First-principles data

formula, space group, case, theory, remark, result
zinc antimonide ZnSb₂, P2₁/c, "temperature: 300, bands: hse06, carriers: holes, doping: 19", strained cells' stresses (r2SCAN+rVV10), -, "longitudinal modulus, as AMSET was given it 79 GPa"
Y-Cu-Zn compound YCuZn₄, P6̄m2, (112̄0) facet, GGA-PBEsol, -, work function 4.12 eV
CrS₃Si, P1̄, -, r2SCAN+rVV10, -, volume 19.1 Å³/atom
Ca₂F₂MgSi, P6₃/mmc, -, r²SCAN, -, net magnetic moment 0.00 μB/atom
lead zirconium sulfide PbZrS₃, Pnma, "temperature: 600, bands: hse06, carriers: electrons, doping: 19", "strained cells' levels (r2SCAN, without spin-orbit coupling)", -, electrons' deformation potential 1.6 eV
Ni2FeO3, Immm, -, r²SCAN, -, shear modulus 77 GPa; Young's modulus 206 GPa
nickel manganese fluoride NiMnF₆, R3̄, -, r2SCAN+U, -, density 4.12 g/cm³; energy above competing phases -75 meV/atom
AgIn₃Li₂Pd₂Ti₃, Imm2, -, HSEsol, -, volume 16.6 Å³/atom
Na3Li3BeO4, P63mc, -, r²SCAN, -, volume 9.5 Å³/atom
CsSn3As3, Pnma, "temperature: 900, bands: hse06, carriers: electrons, doping: 19", r2SCAN's bands fitted to HSE06's (with spin-orbit coupling), -, "band gap of the bands used, in HSE06 with spin-orbit coupling 1.34 eV"
lithium copper titanium oxide LiCu₃Ti₂O₆, C2/m, -, r2SCAN+U, -, static dielectric constant 19.5
Cu2HgTiS4, P-42m, temperature: 300, r²SCAN, -, lattice thermal conductivity along c at 300 K by the Boltzmann equation in r2SCAN 0.98 W/(m K)
Ca-Cu-Zn-Al compound Ca₂Cu₃Zn₈Al₆, R3̄m, -, r²SCAN, -, bulk modulus 89 GPa
sodium scandium sulfide NaScS₂, R3̄m, -, r²SCAN, -, bulk modulus 57 GPa
FOPbS₂Sb₃Se₂, C2/m, -, r2SCAN+rVV10, -, volume 23.4 Å³/atom
lithium chromium fluoride Li₂CrF₄, C2/m, -, r2SCAN+U, the magnetic order is undecided, net magnetic moment 0.57 μB/atom